formula & case & theory & remark & result \\
\hline
protonolysis reaction GeCl$_{4}$(g) + HBr(g) → GeBrCl$_{3}$(g) + HCl(g) & - & PBE0-D3(BJ)//ωB97X-D3(BJ) & the same calculation in ωB97M-V missed its lab check on activation energies & activation enthalpy at 298 K relative to the separated reactants on the singlet surface 115.9 kJ/mol \\
protolysis WO$_{2}$Cl$_{2}$ + CH$_{3}$C(O)OH → WO$_{2}$(CH$_{3}$C(O)O)Cl + HCl (gas phase) & - & ωB97M-V//ωB97X-D3(BJ) & this method missed its lab check on activation energies; a lower saddle may exist & activation enthalpy at 298 K relative to the separated reactants on the singlet surface 20.4 kJ/mol \\
gas-phase H$_{2}$S oxidative addition at the iridium center of [Ir(acac)(CO)$_{2}$] affording [IrH(acac)(SH)(CO)$_{2}$] & acac: acetylacetonate & PBE0-D3(BJ)//ωB97X-D3(BJ) & the same calculation in ωB97M-V missed its lab check on activation energies & activation enthalpy at 298 K relative to the separated reactants on the singlet surface 72.4 kJ/mol \\
bimolecular gas-phase abstraction step CF$_{3}$ + RhH(CO)$_{4}$ → CHF$_{3}$ + Rh(CO)$_{4}$ & - & r2SCAN-D4//ωB97X-D3(BJ) & the same calculation in ωB97M-V missed its lab check on activation energies & doublet TS enthalpy relative to isolated reactants (T = 298 K) -8.3 kJ/mol \\
protonolysis reaction GeH(OCH$_{3}$)$_{3}$(g) + CH$_{3}$OH(g) → Ge(OCH$_{3}$)$_{4}$(g) + H$_{2}$(g) & - & r2SCAN-D4//ωB97X-D3(BJ) & the same calculation in ωB97M-V missed its lab check on activation energies & activation enthalpy at 298 K relative to the separated reactants on the singlet surface 111.5 kJ/mol \\
protonolysis reaction Ti(NH$_{2}$)$_{2}$I$_{2}$(g) + NH$_{3}$(g) → Ti(NH$_{2}$)$_{3}$I(g) + HI(g) & - & CCSD(T)//ωB97X-D3(BJ) & the same calculation in ωB97M-V missed its lab check on activation energies; the saddle lies below the separated products; its basis overbinds saddles with such heavy atoms, so the barrier is probably too low & activation enthalpy at 298 K relative to the separated reactants on the singlet surface 50.4 kJ/mol \\
ligand-exchange reaction SiH(CH$_{3}$)$_{2}$(N(CH$_{3}$)$_{2}$) + AlH$_{3}$ → SiH$_{2}$(CH$_{3}$)(N(CH$_{3}$)$_{2}$) + AlH$_{2}$(CH$_{3}$) in the gas phase & - & PBE0-D3(BJ)//ωB97X-D3(BJ) & not checked against measurements & activation enthalpy at 298 K relative to the separated reactants on the singlet surface 38.0 kJ/mol \\
protonolysis reaction Si(CH$_{3}$)$_{4}$(g) + HBr(g) → SiBr(CH$_{3}$)$_{3}$(g) + CH$_{4}$(g) & - & CCSD(T)//ωB97X-D3(BJ) & the same calculation in ωB97M-V missed its lab check on activation energies; its basis overbinds saddles with such heavy atoms, so the barrier is probably too low & activation enthalpy at 298 K relative to the separated reactants on the singlet surface 146.6 kJ/mol \\
protolysis reaction Al(CH$_{3}$)$_{2}$Cl(g) + HN(CH$_{3}$)$_{2}$(g) → Al(N(CH$_{3}$)$_{2}$)(CH$_{3}$)Cl(g) + CH$_{4}$(g) & - & PBE0-D3(BJ)//ωB97X-D3(BJ) & the same calculation in ωB97M-V missed its lab check on activation energies & activation enthalpy at 298 K relative to the separated reactants on the singlet surface -4.4 kJ/mol \\
protonolysis reaction Al(CH$_{3}$)$_{3}$(g) + CH$_{3}$SH(g) → Al(CH$_{3}$S)(CH$_{3}$)$_{2}$(g) + CH$_{4}$(g) & - & PBE0-D3(BJ)//ωB97X-D3(BJ) & the same calculation in ωB97M-V missed its lab check on activation energies & activation enthalpy at 298 K relative to the separated reactants on the singlet surface -5.2 kJ/mol \\
protolysis reaction VCl$_{4}$(g) + HN(CH$_{3}$)$_{2}$(g) → V(N(CH$_{3}$)$_{2}$)Cl$_{3}$(g) + HCl(g) & - & r2SCAN-D4//ωB97X-D3(BJ) & the same calculation in ωB97M-V missed its lab check on activation energies & doublet TS enthalpy relative to isolated reactants (T = 298 K) 7.9 kJ/mol \\
gas-phase addition MoO2(acac)2 + SiH2Cl2 → MoO(SiH2ClO)(acac)2Cl & acac: acetylacetonate & ωB97M-V//ωB97X-D3(BJ) & not checked against measurements; part of the path wasn't followed, so the barrier may be higher & activation enthalpy at 298 K relative to the separated reactants on the singlet surface 47.4 kJ/mol \\